DFT (r2SCAN) run on TiZr2CN2 (P3m1), point defect Sn(Zr) (next to 3 C and 3 N), 1 in every 8 substituted finished: substitutional energy = 6.14 eV
HSE03 run on Tb2O2Te (I4/mmm) finished: largest local spin magnetic moment μ_spin = 5.902 μ_B
DFT (PBEsol) run on Al4PAsBiSb (Pm) finished: E_form = -0.17 eV atom⁻¹
hybrid DFT (HSE06) run on Ca5Ga3 (Fmmm), neutral Ca vacancy (site 1 of 3), 32-atom cell, Ga-rich (remark: doubtful: it includes the strain energy of another functional's geometry) finished: formation energy = 0.78 eV
DFT (PBEsol) run on PtZnCaGe2 (I-4m2), point defect Sc(Ca), 1 in every 5 substituted finished: substitutional energy = 0.26 eV
DFT (r2SCAN) run on AlAu4 (P213), (001) facet, 10.4 Å thick film finished: average DOS within approximately ±0.2 eV of the Fermi level = 0.286 states/eV per atom
hybrid DFT (HSE06) run on Ga3Rh4Hf (P4/mmm), point defect Zn(Ga) (site 2 of 3), 1 in every 12 substituted finished: substitutional energy = 0.10 eV
hybrid DFT (HSE06) run on hexagonal close-packed tin, (10-10) facet, 11.7 Å thick film finished: calculated E_gap = 0.00 eV [measured: bulk Sn (α, Fd-3m): band gap = 0.0 eV (0 K)]
hybrid DFT (HSE06) run on CuSc3Mg2 (P4/mmm), (110) facet, 6.9 Å thick film finished: workfunction = 3.28 eV
DFT (r2SCAN) run on ordered Hf0.5Ti1.5VTa2C5 (Pm) finished: E_form = -0.83 eV atom⁻¹
DFT (PBEsol) run on ZnPd2V (P4/mmm), point defect Pd(Zn)^0, 32-atom supercell, referenced to the pure elements finished: formation energy = 0.57 eV
r2SCAN+D4 run on La2BiTe (R-3m), (11-20) surface, 9.2 Å film finished: workfunction = 3.07 eV
vdW-DF-C09 run on orthorhombic zinc silicon nitride, point defect Cu(Zn), 1 in every 8 substituted finished: net spin magnetisation per cell = 1 μ_B, largest local spin magnetic moment μ_spin = 0.454 μ_B
hybrid DFT (HSE06) run on KSnBr3 (Cmcm) finished: calculated E_gap = 2.72 eV
PET-OMat-S (machine-learned potential) run on In5Al3Pd2Ce (Cm) finished: atomic volume = 21.7 Å3/atom
DFT (r2SCAN) run on PtRh2Sc (P4/mmm), point defect Ag(Rh), 25% Ag-doped finished: average DOS within approximately ±0.4 eV of the Fermi level = 0.726 states/eV per atom
r2SCAN+SOC run on AuPtCa2 (P21/m), (010) facet, 4.4 Å thick film finished: workfunction = 3.11 eV
evGW0@PBEsol run on boron phosphide (P42/mnm) finished: calculated E_gap = 1.11 eV [measured: BP (zinc blende, F-43m): band gap = 2.0 eV]
rVV10 run on Te2Se (P63mc), two-dimensional (2D) nanosheet, 2L (remark: doubtful) finished: electron affinity (EA) = 5.51 eV
DFT (r2SCAN) run on wurtzite ZnO (P63mc), Be substituting for Zn, 1 in 18 finished: substitutional energy = -2.13 eV
BEEF-vdW run on MoTiC (I41md), (110) facet, 4.5 Å thick film (remark: doubtful: it includes the strain energy of another functional's geometry) finished: specific surface energy = 2.73 J/m2
vdW-DF-cx run on VIr7 (Fm-3m), neutral O interstitial, 32-atom cell, Ir-rich (remark: doubtful: it includes the strain energy of another functional's geometry) finished: formation energy = 0.74 eV
DFT (r2SCAN) run on In3Al2AsSb4 (C2) finished: lattice parameter along the a axis = 14.02 Å, b = 6.304 Å, lattice parameter c = 9.947 Å
HSE03 run on NiNbGe (I4/mmm), point defect Sb(Ge), 1 in every 10 substituted finished: average DOS within approximately ±0.4 eV of the Fermi level = 0.513 states/eV per atom